DFT results

[r2SCAN+rVV10] SnHf2S6 (space group C2/m, No. 12), two-dimensional (2D) nanosheet, 2 layers: valence band maximum below the vacuum level = 6.86 eV